DFT results

Within DFT (PBEsol), PtNi2Cu2Al5 (P4mm) is found to have a density of states within about 0.2 eV of the Fermi level of 0.313 states/eV per atom, a shear modulus (Hill average) of 52.83 GPa, a Young's modulus (Hill average) of 142.7 GPa, an elastic constant C11 of 196.0 GPa, an elastic constant C12 of 125.8 GPa and an elastic constant C13 of 153.1 GPa.